Computed values

compound; system; functional; remark; ¹⁷O QCC (C_Q) [MHz]
low-density a-InGaZnO4 (ρ = 5.53 g/cm³); "O atom (bonded to 3 In and 1 Zn; 2.98 Å from the defect) at an O vacancy (charge 0; the missing O was bonded to 3 In and 1 Ga; nearest metals In at 2.2 Å, Ga at 2.2 Å, In at 2.4 Å, In at 2.8 Å and In at 3.0 Å)"; LAK on r²SCAN geometries; "such values missed their lab check; a learned potential made the glass"; 1.36